DFT results

[DFT-LDA] HfTaPdSb3 (space group I212121): computed energy gap = 0.00 eV
[r²SCAN+D3(BJ)-ATM] BaScAgTe2Se (space group Cmcm): cell volume per atom = 28.5 Å3/atom
[PET-OMat-S (machine-learned potential)] trigonal CoIn2SnBi (space group #156): C44 = 17.84 GPa, ν_VRH = 0.386, longitudinal wave velocity of the polycrystalline aggregate = 2.690 km/s, transverse acoustic velocity vT in polycrystalline form = 1.157 km/s, ΘD (elastic) = 132.3 K
[HSE06 hybrid DFT] cubic Lu3InS (space group #221): density of states N(E) averaged over approximately EF ± 0.2 eV = 0.380 states/eV per atom
[HSE06+D3(BJ)] monoclinic C2H3CuClN (space group #11), cell parameters taken from C2H3AuClN: computed energy gap = 4.70 eV
[RPA@r²SCAN] orthorhombic chromium tetraboride (CrB4) (space group #71): ΔHf = -0.25 eV per atom
[r2SCAN meta-GGA] trigonal BaSrAl2Ga2O8 (space group #147): softest optical mode frequency at q = 0 (negative if unstable) = 74.39 cm-1, mean high-frequency relative permittivity = 3.069, long-wavelength refractive index n∞ averaged over polarisation directions = 1.752, optical birefringence (extraordinary minus ordinary) = -0.044
[r2SCAN meta-GGA] orthorhombic Nb2CSi (space group #25), cell parameters taken from W2CSi: computed energy gap = 0.00 eV